DFT results

formula  space group  functional  result  experiment
Co  Im3̄m  r2SCAN meta-GGA  density 8.92 g/cm³; energy above competing phases -6 meV/atom; cohesive energy 4.73 eV/atom; states at Fermi level 0.93 per eV per atom  Co (P63/mmc): cohesive energy = 427 kJ/mol (0 K); Co (α, hexagonal, P63/mmc): density = 8.9 g/cm³
La2ZnNiO6  R-3  r2SCAN meta-GGA  formation energy -2.55 eV per atom  -
SrSc₂O(112̄3) surface  R3̄m  r2SCAN meta-GGA  surface energy 0.43 J/m²  -
alpha-Mg₃Bi₂(011̄2) surface  P3̄m1  r2SCAN meta-GGA  surface energy 0.38 J/m²  -
TlHgAs₃S₆  P2₁/c  r2SCAN+rVV10  formation energy -0.24 eV per atom  -
La₂ZnBi₄(113) surface  P4̄m2  r2SCAN+rVV10  work function 4.08 eV  -
Sc₃Zr₂Si₃(112̄2) surface  P6₃/mcm  r2SCAN meta-GGA  work function 3.62 eV  -
Mn₂FeSn(112) surface  Imm2  r2SCAN meta-GGA  surface energy 1.18 J/m²  -
Hf₃ZrO₈  I4̄2m  r2SCAN meta-GGA  shear modulus 63 GPa; Young's modulus 171 GPa  -
half-Heusler YbNiSb(110) surface  -  r2SCAN+rVV10  work function 3.58 eV  -
NaNb3O8  Ibam  r2SCAN meta-GGA  bulk modulus 188 GPa  -
Ga₂TeS₂  I4₁md  HSE06+D3  calculated band gap 2.95 eV  -
VNi₁₅Al₄  P4/m  r2SCAN meta-GGA  volume 10.9 Å³ per atom  -
Cs(NO₃)₂  C2/c  HSE06 hybrid DFT  calculated band gap 0.21 eV  -
Ta₂W₅(112̄0) surface  R3̄m  r2SCAN meta-GGA  work function 4.81 eV  -
MgCd₃Te₄  P4̄m2  r2SCAN+rVV10  density 5.28 g/cm³; energy above competing phases 2 meV/atom; cohesive energy 2.62 eV/atom  -